Simulation summary

Calculations on monoclinic Ga3AlP4 in #8 (-1% biaxial strain in the (010) plane) with r2SCAN yield a longest center-to-vertex distance in the Ga coordination polyhedron of 2.358 Å and a lattice strain Δd/d0 of the (010) planes of 0.560 %.

Calculations on monoclinic In10GaSn in #5 (+1.2% biaxial strain in the (001) plane) with PBE yield a longest center-to-vertex distance in the Ga coordination polyhedron of 3.460 Å and a lattice strain Δd/d0 of the (001) planes of -1.983 %.

With PBEsol, we obtain for monoclinic Ga5AlP6 in #8 (+3% biaxial strain in the (001) plane) a longest center-to-vertex distance in the Ga coordination polyhedron of 2.401 Å and a lattice strain Δd/d0 of the (001) planes of -2.211 %.

Calculations on monoclinic gallium oxide (+4.5% biaxial strain in the (001) plane) with PBEsol yield a longest center-to-vertex distance in the Ga coordination polyhedron of 2.135 Å and a lattice strain Δd/d0 of the (001) planes of -2.451 %.

With PBE, we obtain for orthorhombic Ga2S2Se in #44 (+1.2% biaxial strain in the (100) plane) a longest center-to-vertex distance in the Ga coordination polyhedron of 2.376 Å and a lattice strain Δd/d0 of the (100) planes of -0.206 %.

With PBEsol, we obtain for orthorhombic InGa2P2As in #44 (+2.4% uniaxial strain along [100]) a longest center-to-vertex distance in the Ga coordination polyhedron of 2.442 Å and a mean strain normal to the load axis of -0.590 %.

With PBEsol, we obtain for GaAlO3 in Cm (+1% uniaxial strain along [001]) a longest center-to-vertex distance in the Ga coordination polyhedron of 2.051 Å and a mean strain normal to the load axis of -0.338 %.

Calculations on orthorhombic In2AuGaP4 in #25 (-2.4% biaxial strain in the (100) plane) with PBEsol yield a longest center-to-vertex distance in the Ga coordination polyhedron of 2.395 Å and a lattice strain Δd/d0 of the (100) planes of 2.477 %.

Calculations on Ga2AlN3 in Cm (+1.5% uniaxial strain along [100]) with PBEsol yield a longest center-to-vertex distance in the Ga coordination polyhedron of 1.976 Å and a mean strain normal to the load axis of -0.373 %.

Calculations on orthorhombic In2Ga3As5 in #44 (-1.6% biaxial strain in the (001) plane) with r2SCAN yield a longest center-to-vertex distance in the Ga coordination polyhedron of 2.470 Å and a lattice strain Δd/d0 of the (001) planes of 1.470 %.

With PBEsol, we obtain for monoclinic Cu4In3GaO8 in #10 (+2% uniaxial strain along [100]) a longest center-to-vertex distance in the Ga coordination polyhedron of 2.063 Å and a mean strain normal to the load axis of -0.509 %.

With PBEsol, we obtain for monoclinic Ga5P2AsSb2 in #8 (-4.5% uniaxial strain along [001]) a longest center-to-vertex distance in the Ga coordination polyhedron of 2.630 Å and a mean strain normal to the load axis of 0.983 %.